Formula, Symmetry, Theory, Calculated band gap [eV]
Zr₂Te₄O₁₁Cl₂, "P1̄, no. 2", DD-r2SCANH with spin-orbit coupling, 4.93